Calculated properties

r2SCAN + a Boltzmann size-effect model gives TiPt₈ (I4/mmm) ((101) single crystal, transport along [111̄], fully diffuse surface scattering (p = 0)) (remark: not checked against measurements; its bulk resistivity comes from a calculation that missed its lab check) a ρ(295 K) of a square wire, w = h = 5 nm of 30.3 uOhm cm, a ρ(295 K) of a square wire, w = h = 10 nm of 21.5 uOhm cm and a ρ(295 K) of a square wire, w = h = 20 nm of 16.9 uOhm cm. r2SCAN + a Boltzmann size-effect model gives dihafnium silicide (I4/mcm) ((001) single crystal, transport along [100], fully diffuse surface scattering (p = 0)) (remark: not checked against measurements; its bulk resistivity comes from a calculation that missed its lab check) a ρ(295 K) of a square wire, w = h = 5 nm of 101 uOhm cm, a ρ(295 K) of a square wire, w = h = 10 nm of 67.4 uOhm cm and a ρ(295 K) of a square wire, w = h = 20 nm of 50.0 uOhm cm. RPBE + a Boltzmann size-effect model gives B2 ScCu (monocrystalline, zero surface specularity, mean over crystallographic orientations) (remark: not checked against measurements; its bulk resistivity comes from a calculation that missed its lab check) a ρ(295 K) of a square wire, w = h = 5 nm of 39.4 uOhm cm, a ρ(295 K) of a square wire, w = h = 10 nm of 28.8 uOhm cm, a ρ(295 K) of a square wire, w = h = 20 nm of 23.7 uOhm cm and a ρ(295 K) of a square wire, w = h = 50 nm of 20.9 uOhm cm. r2SCAN + a Boltzmann size-effect model predicts that ScRh3 (Pm-3m) (averaged over orientations, single crystal with fully diffuse surfaces) (remark: not checked against measurements; its bulk resistivity comes from a calculation that missed its lab check) has a ρ(295 K) of a square wire, w = h = 5 nm of 29.5 uOhm cm, a ρ(295 K) of a square wire, w = h = 10 nm of 21.8 uOhm cm, a ρ(295 K) of a square wire, w = h = 20 nm of 17.8 uOhm cm and a ρ(295 K) of a square wire, w = h = 50 nm of 15.5 uOhm cm.